First-principles data

HSE06+BSE run on MgCa2F6 (P-31m), +3% uniaxial strain along [0001] finished: binding energy of the lowest direct exciton = 1.555 eV, energy of the lowest bright exciton = 7.567 eV, refractive index at 589 nm with excitons = 1.507
HSE06+BSE run on AlBN2 (Pmc21), 6 GPa finished: binding energy of the lowest direct exciton = 0.405 eV, energy of the lowest bright exciton = 5.804 eV, refractive index at 589 nm with excitons = 2.193